First-principles data

substitutional Si at the Ru site 1.3 Å below the Al-terminated RuAl(100) surface
functional: BEEF-vdW on rescaled rev-vdW-DF2 geometries
remark: the same calculation in rev-vdW-DF2 missed its lab check on pure metals
substitution energy (Si taken from solid Si, Ru returned to solid Ru): 1.52 eV
segregation energy (from the like site 4.3 Å deep, negative if this site is favored): 0.77 eV